| crystal | space group | case | method | result |
|---|---|---|---|---|
| MoSi2-type TaNi2 | - | +2% uniaxial strain along [110], other dimensions held | PET-MAD-S 1.6 (machine-learned potential) | energy relative to the unstrained cell 5.627 meV/atom; uniaxial stress, positive in tension 6.891 GPa |
| calcium cyanamide (CaCN2) | R-3m | -0.75% biaxial strain in the (0001) plane | WC | energy relative to the unstrained cell 0.555 meV/atom; mean in-plane stress, positive in tension -0.842 GPa |
| t-zirconium dioxide | - | +1% biaxial strain in the (001) plane | PET-OMat-S (machine-learned potential) | energy relative to the unstrained cell 3.743 meV/atom; mean in-plane stress, positive in tension 5.096 GPa |
| cristobalite-like boron phosphate | - | +1.5% biaxial strain in the (001) plane | LDA | energy relative to the unstrained cell 1.167 meV/atom; mean in-plane stress, positive in tension 1.213 GPa |
| 3C-silicon carbide | F-43m | -2% uniaxial strain along [110] | PBE+D3(BJ) | energy relative to the unstrained cell 6.299 meV/atom; uniaxial stress, positive in tension -10.01 GPa |
| Li3Sb | Fm-3m | -0.8% biaxial strain in the (001) plane | CHGNet 0.3.0 (machine-learned potential) | energy relative to the unstrained cell -0.254 meV/atom; mean in-plane stress, positive in tension 0.245 GPa |
| titanium orthosilicate (TiSiO4) | I-4m2 | +2.4% uniaxial strain along [110] | WC | energy relative to the unstrained cell 4.132 meV/atom; uniaxial stress, positive in tension 5.519 GPa |
| w-indium(III) nitride | - | +3% biaxial strain in the (0001) plane | PET-MAD-S 1.6+D3(BJ) (machine-learned potential) | energy relative to the unstrained cell 20.83 meV/atom; mean in-plane stress, positive in tension 6.895 GPa |
| sodium hexafluoroantimonate(V) (NaSbF6) | Fm-3m | -1.5% uniaxial strain along [111] | PET-OMat-S (machine-learned potential) | energy relative to the unstrained cell 0.198 meV/atom; uniaxial stress, positive in tension -0.215 GPa |
| magnesium germanium nitride (MgGeN2) | P3m1 | +1.5% biaxial strain in the (0001) plane, other dimensions held | r²SCAN+D3(BJ) | energy relative to the unstrained cell 6.151 meV/atom; mean in-plane stress, positive in tension 5.435 GPa |
| zinc germanium nitride (ZnGeN2) | R-3m | -1.2% biaxial strain in the (0001) plane | PET-MAD-S 1.6+D3(BJ) (machine-learned potential) | energy relative to the unstrained cell 4.985 meV/atom; mean in-plane stress, positive in tension -7.279 GPa |
| PTO (PbTiO3) | P4mm | +2% biaxial strain in the (001) plane | PET-OMAD-S (machine-learned potential) | energy relative to the unstrained cell 4.666 meV/atom; mean in-plane stress, positive in tension 3.299 GPa |
| rock-salt barium sulphide | - | -1.5% biaxial strain in the (111) plane | PBEsol | energy relative to the unstrained cell 3.644 meV/atom; mean in-plane stress, positive in tension -1.127 GPa |
| α-quartz silicon dioxide | - | +2.4% biaxial strain in the (0001) plane | BKS (force field) | energy relative to the unstrained cell 4.139 meV/atom; mean in-plane stress, positive in tension 2.093 GPa |
| Mg3ZnO4 | I4/mmm | +1.2% biaxial strain in the (001) plane | PET-OMAD-S+D3(BJ) (machine-learned potential) | energy relative to the unstrained cell 2.677 meV/atom; mean in-plane stress, positive in tension 3.759 GPa |
| Al2BAs3 | I-4m2 | -1.5% biaxial strain in the (110) plane, other dimensions held | PET-MAD-S 1.6 (machine-learned potential) | energy relative to the unstrained cell 5.713 meV/atom; mean in-plane stress, positive in tension -3.162 GPa |